DFT results

compound; symmetry; system; functional; remark; density of states N(E) averaged over approximately EF ± 0.2 eV [states/eV per atom]
CuSrGe; I41md; (110)-oriented surface, d_slab = 12.1 Å; PBEsol; -; 0.616
Pt2YCa; P4/mmm; (110)-oriented surface, d_slab = 7.3 Å; r²SCAN+SOC; doubtful; 0.545